Relaxed structures from a DFT study of N on C's site next to S on C's site in SiC (P63mc)

They can include metastable forms and reference structures, such as a clean host or a free molecule. Learned potentials proposed many of the starting structures, and made any amorphous part.

A periodic cell (C198NSSi200, charge +2, net moment 1 μB), relaxed in r2SCAN:
400
Lattice="15.3894 0 0 -7.6947 13.3276 0 0 0 20.1543" pbc="T T T"
Si 6.156 0 -0.002
Si 7.694 2.666 -0.002
Si 9.232 5.332 -0.002
Si -4.618 7.997 -0.001
Si 4.617 7.997 -0.002
Si 7.694 7.997 -0.001
Si -6.156 10.662 -0.001
Si -3.078 10.662 -0.001
Si -0.001 10.663 -0.001
Si 3.078 10.662 -0.002
Si 6.156 10.662 -0.002
C 6.155 0 1.889
C 9.233 0 1.888
C 1.54 2.666 1.886
C 4.618 2.666 1.886
C 7.694 2.666 1.888
C 10.77 2.667 1.886
C 13.849 2.665 1.885
C -3.08 5.332 1.887
C -0.001 5.333 1.886
C 3.079 5.332 1.887
C 6.156 5.332 1.888
C 9.233 5.332 1.89
C -4.617 7.997 1.89
C -1.541 7.998 1.887
C 1.54 7.998 1.886
C 4.617 7.997 1.889
C 7.695 7.997 1.889
C -6.156 10.662 1.889
C -3.078 10.662 1.89
C -0.001 10.662 1.89
C 3.078 10.662 1.888
C 6.156 10.662 1.889
C -7.695 13.326 1.886
C -4.617 13.326 1.887
C 4.616 13.326 1.886
Si 0 1.774 2.503
Si 3.083 1.774 2.505
Si 6.157 1.777 2.514
Si 9.231 1.777 2.514
Si 12.306 1.774 2.504
Si -1.542 4.444 2.502
Si 1.54 4.445 2.504
Si 4.618 4.443 2.513
Si 7.694 4.443 2.516
Si 10.77 4.443 2.513
Si -3.079 7.11 2.513
Si 0 7.115 2.504
Si 3.079 7.11 2.513
Si 6.156 7.109 2.516
Si 9.233 7.109 2.516
Si -4.617 9.774 2.517
Si -1.54 9.774 2.516
Si 1.539 9.776 2.513
Si 4.617 9.774 2.516
Si 7.694 9.773 2.517
Si -6.156 12.438 2.514
Si -3.077 12.438 2.515
Si -0.001 12.44 2.515
Si 3.076 12.438 2.514
Si 6.155 12.438 2.514
C 0 1.775 4.404
C 3.087 1.772 4.404
C 6.157 1.776 4.413
C 9.231 1.777 4.412
C 12.301 1.771 4.402
C -1.541 4.444 4.406
C 1.538 4.445 4.409
C 4.618 4.442 4.412
C 7.694 4.443 4.414
C 10.772 4.442 4.416
C -3.078 7.108 4.417
C 0 7.12 4.404
C 3.078 7.109 4.413
C 6.156 7.108 4.415
C 9.234 7.109 4.415
C -4.617 9.774 4.415
C -1.539 9.772 4.418
C 1.539 9.777 4.411
C 4.617 9.774 4.414
C 7.695 9.774 4.415
C -6.156 12.439 4.415
C -3.077 12.437 4.415
C -0.001 12.44 4.412
C 3.076 12.439 4.412
C 6.155 12.439 4.414
Si 6.157 -0.001 5.033
Si 9.232 -0.001 5.032
Si 1.553 2.657 4.99
Si 4.623 2.665 5.028
Si 7.694 2.666 5.032
Si 10.766 2.663 5.027
Si 13.835 2.655 4.987
Si 3.083 5.334 5.026
Si 6.157 5.333 5.033
Si 9.23 5.333 5.033
Si 12.307 5.333 5.022
Si -0.003 5.351 4.989
Si -1.541 7.999 5.029
Si 1.544 8.005 5.026
Si 4.619 7.998 5.034
Si 7.694 7.997 5.035
Si 10.769 7.999 5.034
Si -3.079 10.661 5.035
Si 0.001 10.665 5.031
Si 3.078 10.663 5.032
Si 6.156 10.66 5.034
Si 9.233 10.66 5.034
Si -4.614 13.323 5.03
Si 4.613 13.322 5.028
Si 7.694 13.323 5.028
C 0 0 6.93
C 6.157 -0.001 6.926
C 9.232 0 6.925
C 12.308 -0.001 6.923
C 1.554 2.657 6.897
C 4.619 2.663 6.923
C 7.694 2.664 6.925
C 10.769 2.663 6.923
C 13.833 2.655 6.894
C -3.079 5.33 6.938
C 3.078 5.33 6.923
C 6.156 5.331 6.926
C 9.233 5.331 6.927
C -0.007 5.354 6.911
C -4.615 7.997 6.928
C -1.537 7.99 6.942
C 1.54 8.002 6.919
C 4.617 7.997 6.927
C 7.695 7.997 6.927
C -6.155 10.662 6.927
C -3.076 10.659 6.928
C 0 10.665 6.921
C 3.077 10.664 6.924
C 6.156 10.662 6.927
C -4.614 13.326 6.925
Si -0.002 3.549 7.288
Si 1.544 0.876 7.544
Si 13.844 0.873 7.543
Si 12.297 3.547 7.538
Si 3.092 3.556 7.542
Si -1.557 6.225 7.515
Si 1.556 6.236 7.538
Si 0.008 8.897 7.548
Si 4.622 0.886 7.554
Si 7.694 0.888 7.556
Si 10.767 0.884 7.553
Si 6.16 3.555 7.553
Si 9.227 3.554 7.552
Si 4.622 6.224 7.556
Si 7.693 6.222 7.555
Si 10.761 6.226 7.551
Si -3.082 8.887 7.561
Si 3.083 8.891 7.558
Si 6.157 8.885 7.557
Si 9.231 8.886 7.557
Si -4.615 11.545 7.554
Si 4.615 11.546 7.554
Si 7.695 11.544 7.556
Si -1.538 11.551 7.555
Si 1.539 11.551 7.555
C 3.108 3.553 9.45
C 12.29 3.561 9.447
N -1.598 6.234 9.421
C 10.783 6.223 9.449
C 1.572 6.253 9.427
C 0.004 8.899 9.438
C 1.55 0.867 9.451
C 4.622 0.886 9.453
C 7.695 0.889 9.453
C 10.77 0.888 9.453
C 13.835 0.862 9.45
S -0.016 3.632 9.473
C 6.166 3.558 9.451
C 9.225 3.558 9.45
C 4.618 6.221 9.453
C 7.698 6.222 9.452
C -3.061 8.867 9.459
C 3.084 8.897 9.454
C 6.159 8.884 9.453
C 9.238 8.883 9.453
C -4.61 11.535 9.452
C 4.615 11.542 9.451
C 7.696 11.55 9.454
C -1.539 11.551 9.453
C 1.541 11.552 9.452
Si 4.657 2.658 10.083
Si 7.693 2.663 10.08
Si 10.73 2.658 10.084
Si 3.09 5.337 10.085
Si 6.16 5.335 10.08
Si 9.227 5.332 10.081
Si 12.273 5.324 10.084
Si -4.616 8.003 10.085
Si -1.505 8.036 10.113
Si 1.543 8.03 10.09
Si 4.619 8.002 10.08
Si 7.696 7.997 10.08
Si -3.069 10.656 10.082
Si 0 10.676 10.079
Si 3.077 10.663 10.081
Si 6.155 10.657 10.08
Si 9.235 10.656 10.081
Si -4.589 13.296 10.083
Si -1.533 13.324 10.081
Si 1.533 13.325 10.081
Si 4.59 13.295 10.084
Si 7.695 13.311 10.09
Si 1.758 2.545 10.172
Si 13.633 2.533 10.174
Si -0.002 5.823 10.257
C -3.066 5.34 11.949
C 6.157 0 11.968
C 9.232 0 11.968
C 1.553 2.654 11.994
C 4.622 2.664 11.969
C 7.695 2.666 11.966
C 10.768 2.665 11.968
C 13.832 2.653 11.996
C -0.013 5.33 12.02
C 3.074 5.333 11.965
C 6.156 5.332 11.966
C 9.234 5.332 11.964
C -1.557 8.002 11.979
C 1.547 8.007 11.976
C 4.618 7.997 11.966
C 7.694 7.997 11.966
C 10.768 7.997 11.968
C -6.156 10.661 11.967
C -3.08 10.663 11.967
C -0.001 10.661 11.967
C 3.078 10.664 11.967
C 6.155 10.661 11.966
C -4.613 13.323 11.969
C 4.611 13.323 11.97
C 7.694 13.324 11.969
Si 0 1.758 12.613
Si 3.106 1.76 12.629
Si 6.162 1.775 12.605
Si 9.225 1.774 12.605
Si 12.283 1.757 12.631
Si -1.551 4.442 12.619
Si 1.549 4.445 12.612
Si 4.622 4.444 12.603
Si 7.693 4.443 12.601
Si 10.765 4.443 12.598
Si -3.089 7.122 12.61
Si -0.002 7.139 12.61
Si 3.082 7.117 12.606
Si 6.156 7.11 12.6
Si 9.229 7.11 12.601
Si -4.618 9.775 12.603
Si -1.545 9.786 12.608
Si 1.543 9.781 12.607
Si 4.615 9.773 12.601
Si 7.693 9.772 12.601
Si -6.153 12.432 12.605
Si -3.072 12.436 12.604
Si 0 12.439 12.603
Si 3.071 12.434 12.605
Si 6.151 12.431 12.605
C -0.001 1.778 14.495
C 3.082 1.775 14.506
C 6.157 1.777 14.495
C 9.233 1.778 14.495
C 12.306 1.774 14.506
C -1.543 4.442 14.498
C 1.539 4.443 14.495
C 4.616 4.443 14.493
C 7.695 4.443 14.492
C 10.775 4.445 14.488
C -3.078 7.107 14.496
C 0 7.118 14.502
C 3.077 7.109 14.496
C 6.155 7.109 14.493
C 9.233 7.109 14.492
C -4.617 9.774 14.494
C -1.539 9.776 14.497
C 1.539 9.777 14.497
C 4.616 9.774 14.494
C 7.694 9.774 14.493
C -6.156 12.439 14.495
C -3.077 12.439 14.495
C 0 12.44 14.495
C 3.077 12.439 14.496
C 6.155 12.439 14.495
Si 6.157 0 15.121
Si 9.232 0 15.121
Si 1.54 2.666 15.124
Si 4.622 2.668 15.125
Si 7.694 2.667 15.121
Si 10.767 2.667 15.124
Si 13.848 2.665 15.126
Si 0 5.338 15.121
Si 3.081 5.334 15.122
Si 6.157 5.333 15.119
Si 9.232 5.334 15.117
Si 12.308 5.333 15.125
Si -1.539 8.001 15.125
Si 1.54 8.001 15.124
Si 4.618 7.998 15.12
Si 7.693 7.997 15.119
Si 10.77 7.998 15.121
Si -3.079 10.662 15.122
Si 0.001 10.665 15.123
Si 3.078 10.662 15.122
Si 6.155 10.66 15.12
Si 9.233 10.66 15.12
Si -4.615 13.322 15.126
Si 4.614 13.321 15.126
Si 7.694 13.324 15.122
C 0 0 17.006
C 3.078 -0.001 17.009
C 6.156 0 17.007
C 9.233 0.001 17.007
C 12.311 -0.001 17.009
C -1.54 2.666 17.007
C 1.539 2.666 17.006
C 4.618 2.666 17.008
C 7.694 2.666 17.006
C 10.771 2.667 17.007
C -3.079 5.332 17.007
C -0.001 5.332 17.005
C 3.078 5.332 17.006
C 6.156 5.332 17.005
C 9.234 5.331 17.004
C -4.618 7.997 17.006
C -1.541 7.998 17.009
C 1.54 7.998 17.009
C 4.617 7.997 17.006
C 7.695 7.997 17.005
C -6.156 10.662 17.006
C -3.078 10.663 17.007
C -0.001 10.663 17.008
C 3.078 10.663 17.007
C 6.156 10.662 17.006
Si 1.539 0.888 17.637
Si 4.618 0.888 17.638
Si 7.694 0.889 17.637
Si 10.771 0.889 17.637
Si 13.85 0.887 17.637
Si 0 3.555 17.636
Si 3.079 3.555 17.637
Si 6.157 3.556 17.637
Si 9.232 3.556 17.637
Si 12.31 3.555 17.637
Si -1.54 6.222 17.637
Si 1.54 6.222 17.636
Si 4.618 6.221 17.636
Si 7.694 6.22 17.636
Si 10.771 6.221 17.637
Si -3.08 8.886 17.638
Si 0 8.887 17.638
Si 3.079 8.886 17.638
Si 6.156 8.885 17.637
Si 9.233 8.885 17.637
Si -4.617 11.549 17.638
Si 4.617 11.549 17.638
Si 7.694 11.549 17.637
Si -1.539 11.551 17.638
Si 1.539 11.551 17.638
C 1.539 0.889 19.531
C 4.617 0.889 19.531
C 7.694 0.889 19.532
C 10.772 0.889 19.531
C 13.85 0.888 19.53
C 0 3.555 19.53
C 3.078 3.555 19.53
C 6.156 3.555 19.531
C 9.233 3.555 19.531
C 12.311 3.555 19.531
C -1.54 6.22 19.531
C 1.539 6.22 19.53
C 4.617 6.22 19.531
C 7.695 6.22 19.531
C 10.771 6.221 19.531
C -3.079 8.886 19.532
C -0.001 8.886 19.532
C 3.079 8.886 19.532
C 6.156 8.885 19.531
C 9.233 8.885 19.532
C -4.617 11.55 19.532
C -1.54 11.551 19.532
C 1.539 11.551 19.532
C 4.617 11.55 19.531
C 7.695 11.55 19.531
Si -1.54 2.665 20.148
Si 1.54 2.666 20.148
Si -3.08 5.332 20.149
Si 0 5.333 20.148
Si 3.079 5.332 20.15
Si 1.54 7.998 20.15
Si -7.695 13.326 20.15
Si 3.078 -0.001 20.151
Si 9.233 0 20.152
Si 12.311 -0.001 20.15
Si 4.618 2.666 20.15
Si 10.77 2.666 20.15
Si 6.156 5.332 20.152
Si -1.54 7.998 20.15

A periodic cell (C198NSSi200, charge +1), relaxed in r2SCAN:
400
Lattice="15.3894 0 0 -7.6947 13.3276 0 0 0 20.1543" pbc="T T T"
Si -0.002 0.003 0.003
Si 9.234 0.003 0.003
Si 12.311 0.012 0.006
Si 1.514 2.636 0.006
Si 4.616 2.647 0.01
Si 7.719 2.636 0.006
Si 10.778 2.664 0.005
Si 13.844 2.664 0.005
Si -3.078 5.331 0.003
Si -0.036 5.325 0.006
Si 9.269 5.325 0.006
Si -4.615 8.001 0.003
Si -1.541 8.001 0.003
Si 1.533 8.007 0.007
Si 7.7 8.007 0.007
Si -6.16 10.669 0.002
Si -3.078 10.662 0.002
Si 0.003 10.669 0.002
Si 3.079 10.692 0.032
Si 6.154 10.692 0.032
Si -4.619 13.322 0.002
Si -1.538 13.322 0.002
Si 2.873 5.207 0.083
Si 6.359 5.207 0.083
Si 4.616 8.633 0.292
C 0.006 0.019 1.892
C 9.226 0.019 1.892
C 12.311 0.01 1.897
C -1.54 2.672 1.894
C 1.536 2.664 1.894
C 4.616 2.656 1.892
C 7.697 2.664 1.894
C 10.773 2.672 1.894
C -3.078 5.335 1.891
C -0.004 5.332 1.895
C 3.062 5.308 1.916
C 6.171 5.308 1.916
C 9.236 5.332 1.895
C -1.532 7.997 1.891
C 1.574 8 1.894
C 7.658 8 1.894
C 10.765 7.997 1.891
C -6.15 10.662 1.89
C -3.078 10.661 1.89
C -0.007 10.662 1.89
C 3.015 10.723 1.915
C 6.218 10.723 1.915
C -4.618 13.325 1.89
C -1.539 13.325 1.89
N 4.616 7.845 1.984
Si 4.616 9.862 2.366
Si -0.004 1.781 2.527
Si 3.073 1.767 2.527
Si 6.16 1.767 2.527
Si 9.237 1.781 2.527
Si 12.311 1.783 2.526
Si -1.546 4.445 2.528
Si 4.616 4.415 2.534
Si 10.778 4.445 2.528
Si -3.078 7.11 2.524
Si 0.006 7.109 2.528
Si 9.227 7.109 2.528
Si -4.616 9.777 2.522
Si -1.541 9.777 2.522
Si 1.53 9.794 2.534
Si 7.702 9.794 2.534
Si -6.16 12.44 2.523
Si -3.078 12.437 2.522
Si 0.003 12.44 2.523
Si 3.063 12.47 2.54
Si 6.169 12.47 2.54
Si 1.51 4.422 2.55
Si 7.723 4.422 2.55
Si 3.068 7.071 2.552
Si 6.165 7.071 2.552
C 4.616 9.766 4.34
C -0.002 1.779 4.421
C 3.076 1.776 4.419
C 6.157 1.776 4.419
C 9.234 1.779 4.421
C 12.311 1.783 4.421
C -1.54 4.445 4.42
C 1.534 4.439 4.43
C 4.616 4.438 4.418
C 7.699 4.439 4.43
C 10.773 4.445 4.42
C -3.078 7.11 4.417
C 0.001 7.108 4.418
C 3.079 7.102 4.417
C 6.154 7.102 4.417
C 9.232 7.108 4.418
C -4.617 9.774 4.416
C -1.54 9.774 4.416
C 1.535 9.772 4.42
C 7.698 9.772 4.42
C -6.158 12.439 4.417
C -3.078 12.439 4.417
C 0.002 12.439 4.417
C 3.079 12.449 4.426
C 6.153 12.449 4.426
Si -0.002 0.001 5.046
Si 9.234 0.001 5.046
Si 12.311 0.007 5.049
Si -1.541 2.667 5.045
Si 1.536 2.659 5.049
Si 4.616 2.658 5.045
Si 7.697 2.659 5.049
Si 10.773 2.667 5.045
Si -3.078 5.334 5.044
Si -0.006 5.332 5.049
Si 3.076 5.325 5.049
Si 6.156 5.325 5.049
Si 9.238 5.332 5.049
Si -4.616 7.999 5.041
Si -1.54 7.999 5.041
Si 1.535 8 5.044
Si 4.616 8.013 5.024
Si 7.698 8 5.044
Si -6.156 10.663 5.042
Si -3.078 10.662 5.041
Si -0.001 10.663 5.042
Si 3.088 10.658 5.016
Si 6.144 10.658 5.016
Si -4.618 13.324 5.042
Si -1.538 13.324 5.042
C 0 0.001 6.932
C 3.077 -0.001 6.929
C 6.155 -0.001 6.929
C 9.233 0.001 6.932
C 12.311 0.004 6.934
C -1.539 2.667 6.932
C 1.538 2.664 6.934
C 4.616 2.664 6.93
C 7.694 2.664 6.934
C 10.772 2.667 6.932
C -3.078 5.332 6.931
C -0.001 5.332 6.933
C 3.077 5.33 6.93
C 6.155 5.33 6.93
C 9.234 5.332 6.933
C -4.618 7.997 6.929
C -1.539 7.997 6.928
C 1.539 7.996 6.928
C 4.616 8 6.915
C 7.693 7.996 6.928
C -6.156 10.662 6.929
C -3.078 10.662 6.929
C 0 10.662 6.929
C 3.082 10.661 6.914
C 6.15 10.661 6.914
Si 1.538 0.886 7.563
Si 4.616 0.886 7.56
Si 7.694 0.886 7.563
Si 10.772 0.889 7.562
Si 13.85 0.889 7.562
Si -0.001 3.554 7.562
Si 3.077 3.552 7.562
Si 6.155 3.552 7.562
Si 9.234 3.554 7.562
Si 12.311 3.555 7.562
Si -1.541 6.221 7.562
Si 1.537 6.22 7.561
Si 4.616 6.223 7.555
Si 7.695 6.22 7.561
Si 10.773 6.221 7.562
Si -3.078 8.886 7.559
Si -0.001 8.886 7.559
Si 3.079 8.888 7.552
Si 6.154 8.888 7.552
Si 9.233 8.886 7.559
Si -4.618 11.55 7.56
Si -1.539 11.55 7.56
Si 1.542 11.549 7.553
Si 7.691 11.549 7.553
Si 4.616 11.551 7.553
C 4.616 6.222 9.45
C 3.078 8.886 9.449
C 6.155 8.886 9.449
C 1.54 11.55 9.45
C 7.693 11.55 9.45
C 1.539 0.888 9.456
C 4.616 0.888 9.455
C 7.694 0.888 9.456
C 10.772 0.889 9.456
C 13.85 0.889 9.456
C 0 3.554 9.456
C 3.078 3.554 9.455
C 6.155 3.554 9.455
C 9.233 3.554 9.456
C 12.311 3.555 9.456
C -1.54 6.221 9.455
C 1.538 6.22 9.454
C 7.694 6.22 9.454
C 10.773 6.221 9.455
C -3.078 8.886 9.454
C -0.001 8.885 9.453
C 9.233 8.885 9.453
C -4.617 11.55 9.455
C -1.539 11.55 9.455
C 4.616 11.551 9.45
Si 3.077 -0.001 10.078
Si 6.155 -0.001 10.078
Si 9.234 -0.001 10.076
Si 12.311 0 10.076
Si 15.388 -0.001 10.076
Si -1.54 2.666 10.078
Si 1.538 2.664 10.076
Si 4.616 2.664 10.075
Si 7.695 2.664 10.076
Si 10.772 2.666 10.078
Si -3.078 5.332 10.077
Si -0.002 5.332 10.075
Si 3.077 5.332 10.072
Si 6.155 5.332 10.072
Si 9.234 5.332 10.075
Si -4.617 7.998 10.077
Si -1.54 7.998 10.077
Si 1.538 7.998 10.073
Si 4.616 7.999 10.07
Si 7.694 7.998 10.073
Si -6.157 10.663 10.075
Si -3.078 10.662 10.077
Si 0.001 10.663 10.075
Si 3.078 10.663 10.072
Si 6.155 10.663 10.072
C 0 -0.001 11.966
C 3.077 0 11.968
C 6.155 0 11.968
C 9.233 -0.001 11.966
C 12.311 0 11.966
C -1.54 2.666 11.967
C 1.538 2.664 11.965
C 4.616 2.664 11.965
C 7.694 2.664 11.965
C 10.772 2.666 11.967
C -3.078 5.332 11.967
C -0.002 5.332 11.964
C 3.077 5.331 11.963
C 6.156 5.331 11.963
C 9.235 5.332 11.964
C -4.617 7.998 11.966
C -1.54 7.998 11.966
C 1.537 7.998 11.963
C 4.616 7.999 11.961
C 7.695 7.998 11.963
C -6.157 10.663 11.966
C -3.078 10.662 11.967
C 0 10.663 11.966
C 3.076 10.663 11.962
C 6.156 10.663 11.962
Si -0.002 1.776 12.594
Si 3.077 1.776 12.594
Si 6.156 1.776 12.594
Si 9.234 1.776 12.594
Si 12.311 1.777 12.595
Si -1.541 4.442 12.594
Si 1.534 4.441 12.586
Si 4.616 4.44 12.585
Si 7.698 4.441 12.586
Si 10.773 4.442 12.594
Si -3.078 7.109 12.596
Si -0.002 7.109 12.593
Si 3.076 7.11 12.584
Si 6.157 7.11 12.584
Si 9.234 7.109 12.593
Si -4.618 9.775 12.596
Si -1.539 9.775 12.596
Si 1.539 9.775 12.594
Si 4.616 9.78 12.586
Si 7.694 9.775 12.594
Si -6.157 12.439 12.596
Si -3.078 12.439 12.597
Si 0 12.439 12.596
Si 3.077 12.44 12.595
Si 6.155 12.44 12.595
C -0.002 1.777 14.491
C 3.077 1.777 14.493
C 6.156 1.777 14.493
C 9.234 1.777 14.491
C 12.311 1.778 14.491
C -1.541 4.442 14.491
C 1.531 4.439 14.483
C 4.616 4.441 14.484
C 7.702 4.439 14.483
C 10.773 4.442 14.491
C -3.078 7.109 14.493
C -0.002 7.108 14.49
C 3.076 7.11 14.483
C 6.156 7.11 14.483
C 9.234 7.108 14.49
C -4.618 9.774 14.493
C -1.539 9.774 14.493
C 1.539 9.774 14.492
C 4.616 9.785 14.482
C 7.694 9.774 14.492
C -6.157 12.439 14.493
C -3.078 12.439 14.493
C 0 12.439 14.493
C 3.077 12.44 14.492
C 6.155 12.44 14.492
Si -0.001 0 15.114
Si 9.234 0 15.114
Si 12.311 0.001 15.114
Si 1.535 2.662 15.109
Si 4.616 2.662 15.109
Si 7.698 2.662 15.109
Si 10.773 2.665 15.113
Si 13.849 2.665 15.113
Si -3.078 5.332 15.112
Si -0.006 5.332 15.109
Si 3.065 5.325 15.076
Si 6.168 5.325 15.076
Si 9.238 5.332 15.109
Si -4.616 7.998 15.114
Si -1.54 7.998 15.114
Si 1.535 7.998 15.109
Si 4.616 8.015 15.078
Si 7.698 7.998 15.109
Si -6.156 10.663 15.116
Si -3.078 10.662 15.115
Si -0.001 10.663 15.116
Si 3.076 10.666 15.116
Si 6.157 10.666 15.116
Si -4.618 13.325 15.114
Si -1.539 13.325 15.114
C -0.002 0.002 17.003
C 3.077 0 17.005
C 6.156 0 17.005
C 9.235 0.002 17.003
C 12.311 0.003 17.002
C -1.541 2.666 17.004
C 1.536 2.666 17.002
C 4.616 2.665 17.008
C 7.697 2.666 17.002
C 10.773 2.666 17.004
C -3.078 5.331 17.003
C -0.003 5.329 17.002
C 3.064 5.323 16.982
C 6.169 5.323 16.982
C 9.235 5.329 17.002
C -4.618 7.997 17.006
C -1.539 7.997 17.006
C 1.538 7.995 17.003
C 4.616 8.016 16.978
C 7.695 7.995 17.003
C -3.078 10.662 17.005
C 0.001 10.662 17.007
C 3.079 10.663 17.008
C 6.154 10.663 17.008
C 9.232 10.662 17.007
Si 4.616 6.226 17.396
Si 1.536 0.884 17.633
Si 4.616 0.881 17.635
Si 7.697 0.884 17.633
Si 10.773 0.889 17.636
Si 13.849 0.889 17.636
Si 3.072 3.542 17.624
Si 6.16 3.542 17.624
Si -0.006 3.552 17.633
Si 9.238 3.552 17.633
Si 12.311 3.554 17.635
Si -1.543 6.221 17.633
Si 1.525 6.222 17.624
Si 7.708 6.222 17.624
Si 10.776 6.221 17.633
Si -3.078 8.887 17.636
Si -0.002 8.888 17.637
Si 3.069 8.891 17.638
Si 6.163 8.891 17.638
Si 9.235 8.888 17.637
Si -4.618 11.549 17.636
Si -1.539 11.549 17.636
Si 1.538 11.555 17.642
Si 4.616 11.559 17.642
Si 7.695 11.555 17.642
C 1.537 0.882 19.529
C 4.616 0.885 19.531
C 7.695 0.882 19.529
C 10.771 0.894 19.533
C 13.851 0.894 19.533
C 3.063 3.524 19.529
C 6.17 3.524 19.529
C -0.005 3.553 19.532
C 9.238 3.553 19.532
C 12.311 3.557 19.532
C -1.548 6.223 19.53
C 1.509 6.216 19.532
C 7.724 6.216 19.532
C 10.781 6.223 19.53
C -3.078 8.886 19.533
C -0.002 8.885 19.535
C 3.03 8.91 19.527
C 6.202 8.91 19.527
C 9.234 8.885 19.535
C -4.616 11.549 19.531
C -1.54 11.549 19.531
C 1.533 11.568 19.532
C 4.616 11.575 19.532
C 7.7 11.568 19.532
S 4.616 6.308 19.583
